First-principles data

Formula & Space group & System & Theory & r2SCAN+U+V band gap [eV] \\
\hline
SrCrF4 & I4/mcm & element: Cr & r2SCAN+U+V (U and V by linear response) & 4.95 \\